compound, system, theory, remark, reaction enthalpy at 298 K [eV]
reaction Mo(acac)3(g) + 3/4 (CH3)3CNH2(g) → Mo(s) + 3/4 CH3CN(g) + 27/4 C2H4(g) + 3 CO2(g), acac: acetylacetonate, ωB97M-V with measured sublimation enthalpies, this method missed its lab check, 5.63